First-principles data

Compound & Space group & Case & Method & WF [eV] \\
\hline
CaRuGa$_2$(010) surface & Pnma & film thickness 10.2 Å & GGA-PBEsol & 3.9 \\
Mg$_5$Rh$_6$Cu(001) surface & Immm & film thickness 19.4 Å & HSE12 & 4.3 \\
Sc$_5$GeS$_4$(001) surface & I4/m & film thickness 10.4 Å & r2SCAN+D3(BJ)-ATM & 3.1 \\
Pt3Sb2 & Ibam & (010) surface, 11.0 Å film & r²SCAN & 4.8 \\
TiNi$_2$CuAl$_2$(010) surface & Amm2 & film thickness 6.3 Å & r2SCAN+rVV10 & 4.6 \\
Ti$_2$O$_3$ & - & (11-20) film, roughly 8 Å in thickness, outermost O sites occupied by Se & r²SCAN & 4.7 \\
TiMoSe4 & - & As substituting for Se (next to 1 Mo and 2 Ti) in a sheet, 6.25% As & v2-sregTM & 5.6 \\
V$_2$AuS$_4$(100) surface & Imm2 & film thickness 6.3 Å & r²SCAN & 5.0 \\